When amorphous Ge0.46S0.4Te0.14 is calculated with r2SCAN with HSE06's shift (remark: a learned potential made the glass; this method failed a lab check: Tauc gap, between like materials), the calculated optical band gap Eg from the Tauc plot is 0.775 eV.
We ran r2SCAN with HSE06's shift on amorphous Te0.63As0.22Ge0.15 (remark: a learned potential made the glass; this method failed a lab check: Tauc gap, between like materials) and found that its calculated optical band gap Eg from the Tauc plot is 0.638 eV.
We ran r2SCAN with HSE06's shift on amorphous TiSiOx (Ti:Si = 71:29) (remark: a learned potential made the glass) and found that its calculated optical band gap Eg from the Tauc plot is 4.33 eV and its n (λ = 633 nm) is 2.081.
When amorphous Al0.8Ta0.2Ox is calculated with r2SCAN with HSE06's shift (remark: a learned potential made the glass), the calculated optical band gap Eg from the Tauc plot is 5.21 eV and the n (λ = 633 nm) is 1.789.
When amorphous Ta58La42 oxide is calculated with r2SCAN with HSE06's shift (remark: a learned potential made the glass), the calculated optical band gap Eg from the Tauc plot is 4.97 eV and the n (λ = 633 nm) is 2.062.
We ran r2SCAN with HSE06's shift on amorphous Sn0.37Al0.25In0.21W0.17Ox (remark: a learned potential made the glass) and found that its calculated optical band gap Eg from the Tauc plot is 3.60 eV and its n (λ = 633 nm) is 1.978.
When amorphous lanthanum yttrium oxynitride (La0.79Y0.21ON0.333) is calculated with r2SCAN with HSE06's shift (remark: a learned potential made the glass), the calculated optical band gap Eg from the Tauc plot is 2.97 eV and the n (λ = 633 nm) is 2.282.
We ran r2SCAN with HSE06's shift on amorphous Hf0.82Ta0.18Ox (remark: a learned potential made the glass) and found that its calculated optical band gap Eg from the Tauc plot is 5.01 eV and its n (λ = 633 nm) is 2.105.
We ran r2SCAN with HSE06's shift on amorphous Ge17In12Ag5Te66 (remark: a learned potential made the glass; this method failed a lab check: Tauc gap, between like materials) and found that its calculated optical band gap Eg from the Tauc plot is 0.585 eV.
When amorphous silicon zirconium oxide (Zr/(Si+Zr) = 0.14) is calculated with r2SCAN with HSE06's shift (remark: a learned potential made the glass), the calculated optical band gap Eg from the Tauc plot is 6.17 eV and the n (λ = 633 nm) is 1.538.
We ran r2SCAN with HSE06's shift on amorphous silicon magnesium boron calcium oxynitride (Si0.54Mg0.27B0.1Ca0.09O1.098N0.328) (remark: a learned potential made the glass) and found that its calculated optical band gap Eg from the Tauc plot is 5.43 eV and its n (λ = 633 nm) is 1.681.
When amorphous In0.3Mg0.3Sn0.24W0.16Ox is calculated with r2SCAN with HSE06's shift (remark: a learned potential made the glass), the calculated optical band gap Eg from the Tauc plot is 3.56 eV and the n (λ = 633 nm) is 1.991.
When amorphous hafnium zirconium oxynitride (Hf0.57Zr0.43O1.455N0.364) is calculated with r2SCAN with HSE06's shift (remark: a learned potential made the glass), the calculated optical band gap Eg from the Tauc plot is 3.68 eV and the n (λ = 633 nm) is 2.318.
When amorphous Ta0.75Al0.25Ox is calculated with r2SCAN with HSE06's shift (remark: a learned potential made the glass), the calculated optical band gap Eg from the Tauc plot is 4.73 eV and the n (λ = 633 nm) is 2.006.
We ran r2SCAN with HSE06's shift on amorphous Hf0.78Al0.17Ti0.05Ox (remark: a learned potential made the glass) and found that its calculated optical band gap Eg from the Tauc plot is 4.71 eV and its n (λ = 633 nm) is 2.055.
When amorphous In50Si30W20 oxide is calculated with r2SCAN with HSE06's shift (remark: a learned potential made the glass), the calculated optical band gap Eg from the Tauc plot is 4.11 eV and the n (λ = 633 nm) is 1.866.
We ran r2SCAN with HSE06's shift on amorphous Hf0.3Si0.3Ta0.24Nb0.16Ox (remark: a learned potential made the glass) and found that its calculated optical band gap Eg from the Tauc plot is 4.64 eV and its n (λ = 633 nm) is 1.931.
We ran r2SCAN with HSE06's shift on amorphous Al65Nb35 oxide (remark: a learned potential made the glass) and found that its calculated optical band gap Eg from the Tauc plot is 4.24 eV and its n (λ = 633 nm) is 1.937.
We ran r2SCAN with HSE06's shift on amorphous silicon aluminum boron oxynitride (Si0.87Al0.08B0.05O0.85N0.724) (remark: a learned potential made the glass) and found that its calculated optical band gap Eg from the Tauc plot is 5.11 eV and its n (λ = 633 nm) is 1.753.
When amorphous Hf91Zr9 oxynitride with 7% N is calculated with r2SCAN with HSE06's shift (remark: a learned potential made the glass), the calculated optical band gap Eg from the Tauc plot is 4.32 eV and the n (λ = 633 nm) is 2.162.
We ran r2SCAN with HSE06's shift on amorphous Ti74Ba26 oxide (remark: a learned potential made the glass) and found that its calculated optical band gap Eg from the Tauc plot is 4.42 eV and its n (λ = 633 nm) is 2.158.
When amorphous As46Si21Se33 is calculated with r2SCAN with HSE06's shift (remark: a learned potential made the glass; this method failed a lab check: Tauc gap, between like materials), the calculated optical band gap Eg from the Tauc plot is 1.61 eV.
We ran r2SCAN with HSE06's shift on amorphous Zr0.79Lu0.21Ox (remark: a learned potential made the glass) and found that its calculated optical band gap Eg from the Tauc plot is 5.21 eV and its n (λ = 633 nm) is 2.137.
When amorphous Se0.84Ge0.16 is calculated with r2SCAN with HSE06's shift (remark: a learned potential made the glass; this method failed a lab check: Tauc gap, between like materials), the calculated optical band gap Eg from the Tauc plot is 1.64 eV.
We ran r2SCAN with HSE06's shift on amorphous germanium dioxide (remark: a learned potential made the glass) and found that its calculated optical band gap Eg from the Tauc plot is 4.97 eV and its n (λ = 633 nm) is 1.622.
We ran r2SCAN with HSE06's shift on amorphous Sn52In38Zn10 oxide (remark: a learned potential made the glass) and found that its calculated optical band gap Eg from the Tauc plot is 2.09 eV and its n (λ = 633 nm) is 2.098.
We ran r2SCAN with HSE06's shift on amorphous Y0.53Lu0.27Hf0.2Ox (remark: a learned potential made the glass) and found that its calculated optical band gap Eg from the Tauc plot is 5.31 eV and its n (λ = 633 nm) is 2.008.
We ran r2SCAN with HSE06's shift on amorphous hafnium oxynitride (HfO1.021N0.653) (remark: a learned potential made the glass) and found that its calculated optical band gap Eg from the Tauc plot is 3.50 eV and its n (λ = 633 nm) is 2.413.
When amorphous Si66Al34 oxynitride with 32% N is calculated with r2SCAN with HSE06's shift (remark: a learned potential made the glass), the calculated optical band gap Eg from the Tauc plot is 5.43 eV and the n (λ = 633 nm) is 1.720.
When amorphous Te0.38Ge0.26S0.18Se0.18 is calculated with r2SCAN with HSE06's shift (remark: a learned potential made the glass; this method failed a lab check: Tauc gap, between like materials), the calculated optical band gap Eg from the Tauc plot is 0.970 eV.
When amorphous Se0.53Ge0.25Te0.14Si0.08 is calculated with r2SCAN with HSE06's shift (remark: a learned potential made the glass; this method failed a lab check: Tauc gap, between like materials), the calculated optical band gap Eg from the Tauc plot is 1.22 eV.
We ran r2SCAN with HSE06's shift on amorphous Ta67La33 oxide (remark: a learned potential made the glass) and found that its calculated optical band gap Eg from the Tauc plot is 4.92 eV and its n (λ = 633 nm) is 2.043.